DFT results

Formula; Space group; Case; Theory; Remark; PAW-sphere p spin population of the atom [electrons]
monoclinic HfO2; P21/c; complex formed by Nb on the Hf site and an O vacancy, charge -3, spin 1, on the O site with 3 Hf at a mean 2.08 Å, about C1 symmetry, nucleus: O with 3 Hf at 2.07 to 2.15 Å, 2.83 Å from the atom with the most spin; hybrid DFT (HSE06); the ground state is unsure; 0.009
monoclinic ZrO2; P21/c; complex formed by Ti on the Zr site and Y on the Zr site, charge 0, spin 1/2, about C1 symmetry, nucleus: O with 3 Zr at 2.05 to 2.17 Å, 2.7 Å from the atom with the most spin; hybrid DFT (HSE06); a lower, rearranged state exists; 0.031